compound  symmetry  case  method  remark  surface energy γ [J/m^2]
(001) Sn6Rh4Ba surface  I-42m  4.8 Å thin film  HSE12s  doubtful: it includes the strain energy of another functional's geometry  1.1
(001) Pt6Rh2Ru surface  C2/m  7.8 Å thin film  r²SCAN+SOC  -  2.5
(101) CrTi2 surface  I4/mmm  5.8 Å thin film  HSE06  doubtful: it includes the strain energy of another functional's geometry  2.6
Fe2Pt3Ni  P4/mmm  (110) surface, 5.7 Å film  PBEsol  -  2.5
(110) TiSc2As3 surface  I4/mmm  5.3 Å thin film  HSE06  doubtful: it includes the strain energy of another functional's geometry  0.6
(100) Co3Fe surface  I4/mmm  5.2 Å thin film  MEAM (force field)  -  2.3
YFeAl4  Pmma  (001) surface, 20.0 Å film  PET-OMat-S (machine-learned potential)  -  1.1
(10-10) Sn3Rh2RuMg3 surface  P-62m  6.5 Å thin film  PBEsol  -  1.4
(001) PtLaGe2 surface  Cmcm  4.4 Å thin film  HISS  doubtful: it includes the strain energy of another functional's geometry  1.2
IrZnIn2  P63/mmc  (0001) surface, 8.6 Å film  PBEsol  -  1.0
(11-20) ZnCd4S5 surface  R3m  4.0 Å thin film  r²SCAN  -  0.4
(001) AlAg2 surface  P4/nmm  12.0 Å thin film  PET-OMAD-S (machine-learned potential)  -  1.2
(10-11) Co5Ge3 surface  P6_3/mcm  3.7 Å thin film  HSE06  doubtful: it includes the strain energy of another functional's geometry  1.0
(110) Mo5Ta4Ti surface  P4/mmm  6.8 Å thin film  r²SCAN+D3(BJ)-ATM  doubtful: it includes the strain energy of another functional's geometry  3.1
Y2BiSbO8  Cmmm  (010) surface, 3.6 Å film  r²SCAN+rVV10  -  1.1
(100) PdRb2H4 surface  P4_2/mnm  8.7 Å thin film  AM05  doubtful: it includes the strain energy of another functional's geometry  0.2
(100) NiPt5GeSi2 surface  I-4m2  7.8 Å thin film  PBEsol  -  1.6
(010) ZnCdO2 surface  Cmc2_1  19.0 Å thin film  HSE06  -  1.1
(101) AlBaGeF surface  P4/nmm  11.6 Å thin film  r²SCAN  -  0.7
(100) CrNa3O4 surface  I-42m  12.5 Å thin film  PBEsol  -  0.6
Pd2Ge3  Pnma  (001) surface, 6.3 Å film  optB88-vdW  doubtful: it includes the strain energy of another functional's geometry  1.1
(110) AuMoZr2 surface  P4/mmm  4.8 Å thin film  HSE06  doubtful: it includes the strain energy of another functional's geometry  1.8
(10-10) AlNi3Ta2 surface  P6_3/mmc  8.4 Å thin film  PBEsol  -  2.9
(010) Cd5STe4 surface  Cm  4.5 Å thin film  N12  doubtful: it includes the strain energy of another functional's geometry  0.1